| Crystal | System | Theory | Remark | Overall barrier to wall passage through the defect, lower-barrier direction [eV] | Overall barrier to wall passage through the defect, higher-barrier direction [eV] |
|---|---|---|---|---|---|
| N substituting for O at the head-to-tail 90° (101) domain wall in tetragonal PbTiO3 | defect at (0.5, 0.5, 0) in the nonpolar prototype cell, charge -1, areal density on the wall of 1 per 89 Å² | r2SCAN+rVV10 | not checked against measurements; the periodic cell distorts the wall's potential step; uncorrected for its images' field, which can attract the wall; a lower bound | 0.102 | 0.111 |
| vacancy of O at the head-to-tail 90° domain wall on (011) in polar orthorhombic (Pca21) HfO2 | a twin that exchanges b and c, by the operation (a,c,b), charge 0, defect at (0.25, 0.75, 0.25) of the non-polar parent's cell, O site 3-fold in one domain and 4-fold in the other, one defect per 74 Å² of wall, wall moving with oxygen staying in its cation tetrahedron | r2SCAN+rVV10 | not checked against measurements; the wall slides freely from some places | 0.319 | 0.594 |